[PBEsol on r²SCAN+rVV10 geometries] a free-standing (11-20) film of 8 cation layers cut from hexagonal (P-3m1) La2O3, indexed on a 3.9 × 3.9 × 6.1 Å cell, with 4 H2O taken up on each face per 41 Å² cell (remark: not checked against measurements; some molecules are loosely bound and turn easily; sensitive to the arrangement of H): absolute difference in E_vac between the top and bottom surfaces = 0.17 eV
[r²SCAN on r²SCAN+rVV10 geometries] 6-cation-layer free-standing (100) slab of α-PbO2-structured GeO2 (Pbcn), top and bottom surfaces each with 1 HF added per 25 Å², Miller indices of the 4.3 × 5.3 × 4.8 Å cell (remark: not checked against measurements; sensitive to the arrangement of H): absolute difference in E_vac between the top and bottom surfaces = 0.00 eV
[LDA on r²SCAN+rVV10 geometries] 4-cation-layer free-standing (001) slab of α-PbO2-structured SnO2 (Pbcn), hkl relative to a 4.7 Å × 5.7 Å × 5.2 Å cell, unpassivated (remark: not checked against measurements; it may have no barrier to the lower form; only metastable): absolute difference in E_vac between the top and bottom surfaces = 0.00 eV